Calculated properties

crystal	theory	valence offset (film less substrate) [eV]	conduction offset (film less substrate) [eV]
Fddd Ag2SO4(011) on Fm-3m ThO2(110)	r2SCAN+rVV10 with HSE06 band edges	0.88	-1.98